Simulation summary

- HfCs2I4Br2 (P42/mnm): HSE06 calculated least direct gap 3.34 eV, calculated band gap with spin-orbit coupling 3.04 eV